Calculated properties

r2SCAN+D3(BJ)-ATM run on titanium vanadium oxide TiVO4 in Pmma, orthorhombic, (1 0 0)-oriented surface, film 3.8 angstroms in thickness finished: density of states N(E) averaged over approximately E_F ± 0.2 eV = 0.242 states/eV per atom, spin polarization near the Fermi level = 96.55 %